Computed values

Cs₂CuS₄Ta [No. 5] / r²SCAN+rVV10 / formation enthalpy -1.31 eV atom⁻¹
ilmenite-type AsLiO₃ / GGA-PBE / formation enthalpy -1.55 eV atom⁻¹
La₂O₂Te [No. 164] / r²SCAN / formation enthalpy -3.19 eV atom⁻¹
Ga₂Rh₃SiTi₃ [No. 189] / r²SCAN / formation enthalpy -0.82 eV atom⁻¹
OSSc₂ [No. 194] / GGA-PBE / formation enthalpy -2.32 eV atom⁻¹
FeNiO₅P [No. 15] / HSE / formation enthalpy -2.00 eV atom⁻¹
Co₂FeO₄ [No. 74] / r²SCAN / formation enthalpy -1.41 eV atom⁻¹
InLiN₄Si₂ [No. 7] / r²SCAN / formation enthalpy -1.02 eV atom⁻¹
KPZn [No. 194] / r²SCAN+rVV10 / formation enthalpy -0.58 eV atom⁻¹
CsF₄Lu [No. 164] / r²SCAN+rVV10 / formation enthalpy -3.92 eV atom⁻¹
In₃KS₄ [No. 8] / r²SCAN+rVV10 / formation enthalpy -0.87 eV atom⁻¹
CsRbCoO3 [Ama2] / r²SCAN+U / formation enthalpy -1.38 eV atom⁻¹